DFT results

formula, case, theory, Bader charge of the Ti atom [e], total Bader charge of the ligands [e], outward displacement of the Ti atom [Å], length of the Ti atom's shortest bond to the surface [Å], number of the Ti atom's remaining bonds to the surface
fluorinated anatase TiO2(101) surface bearing 10.3 F per nm², "top Ti atom (originally bonded to 4 O and 2 F) carrying 4 HCOO (the surface has 4 F fewer), simulation cell with a 1.16 nm² cross-section parallel to the surface", r2SCAN+rVV10, 2.34, -2.37, 1.73, 1.82, 1